First-principles data

| compound | symmetry | system | theory | remark | isotropic ⁴⁵Sc hyperfine coupling a [MHz] | axial ⁴⁵Sc hyperfine coupling b (A∥ = a + 2b) [MHz] |
|---|---|---|---|---|---|---|
| wurtzite AlN | No. 186 | nearest-neighbor Sc_Al–V_N pair, charge 0, spin 1/2, about Cs symmetry, nucleus: Sc with 4 N at 2.08 to 2.88 Å, part of the defect and with the most spin | hybrid DFT (HSE06) | transition-metal guests' couplings missed their lab check; the orbital term is left out, and may be large | 12.5 | 28.2 |
| 4H-SiC | - | nearest-neighbor Ga_Si–Sc_Si pair, 4H polytype, charge -1, spin 1/2, on the hexagonal site of Si and the quasi-cubic site of Si, about Cs symmetry, nucleus: Sc with 4 C at 2.10 to 2.17 Å, part of the defect, 2.12 Å from the atom with the most spin | hybrid DFT (HSE06) | transition-metal guests' couplings missed their lab check | 48.8 | 33.0 |
| monoclinic HfO2 | P21/c | Sc on Hf's site next to W on Hf's site, charge -1, spin 1, about C1 symmetry, nucleus: Sc with 7 O at 2.07 to 2.35 Å, part of the defect, 3.25 Å from the atom with the most spin | DD-PBE0 on HSE06 geometries | transition-metal guests' couplings missed their lab check | 3.67 | 0.60 |
| wurtzite GaN | No. 186 | nearest-neighbor Sc_Ga–N_i pair, charge 0, spin 1/2, about C1 symmetry, nucleus: Sc with 5 N at 2.01 to 2.16 Å, part of the defect, 2.01 Å from the atom with the most spin | r2SCAN on HSE06 geometries | transition-metal guests' couplings missed their lab check | -13.4 | 3.03 |